Computed values

formula	space group	system	theory	remark	result
BaNiSn₃	I4mm, tetragonal	ε_biax = +2% in the (001) plane, all other strains zero	PET-OMAD-S (machine-learned potential)	without LO-TO splitting	highest zone-center phonon 189 cm-1
ordered Sn₀.₅Ge₀.₅O	P4/nmm, tetragonal	uniaxial strain ∥ [100]: +1%	r²SCAN+rVV10	-	lowest optical phonon at the zone centre (negative if imaginary) -61.02 cm⁻¹
BaI₆KRbSn	R3, rhombohedral	-	HSE06	-	volume 50.7 Å³/atom
AgBrCl	P21/m	+2% uniaxial strain along [010], other dimensions held	GFN1-xTB (tight binding)	doubtful: it relaxed to a cell whose proportions differ from the given one's by over 8%	density of states within about 0.2 eV of the Fermi level 0.843 states/eV per atom; energy relative to the unstrained cell 2.721 meV/atom; uniaxial stress, positive in tension 1.157 GPa
CGe₈Si₃	P3m1, trigonal	-	r2SCAN	-	formation energy 0.26 eV/atom
Ti4InSnC2	P-6m2	-	PET-MAD-S 1.6 (machine-learned potential)	-	lowest optical phonon at the zone centre (negative if imaginary) 64.48 cm⁻¹
ordered Cd₀.₅Zn₀.₅Se₀.₇₅Te₀.₂₅	Pm, monoclinic	+2.25% shear deformation between [001] and [010]	M08-HX	-	calculated smallest direct gap 4.152 eV
Ca2AsPS6	R3	-	SCAN	doubtful: it includes the strain energy of another functional's geometry	energy of mixing from CaPS3 and CaAsS3 in the R-3 structure 3.575 meV/atom
tantalum(IV) fluoride	I4/mmm, tetragonal	biaxially strained by -3% in the (001) plane	r²SCAN+rVV10+SOC	-	density of states within about 0.2 eV of the Fermi level 0.453 states/eV per atom; energy relative to the unstrained cell 27.73 meV/atom; mean in-plane stress, positive in tension -12.74 GPa
In2Ga5N7	I-4m2	-	PBEsol	doubtful	static dielectric constant 12.2
Ga₂InLaPd	I4̄m2, tetragonal	at the lattice parameters of LaPdHgGa₂	HSE06	-	lowest optical phonon at the zone centre (negative if imaginary) 34.11 cm⁻¹
Br₂I₂MoO	C2/m, monoclinic	ε_biax = +1.5% in the (001) plane, all other strains zero	r²SCAN+rVV10	-	density of states within about 0.2 eV of the Fermi level 0.237 states/eV per atom; energy relative to the unstrained cell 5.137 meV/atom; mean in-plane stress, positive in tension 1.930 GPa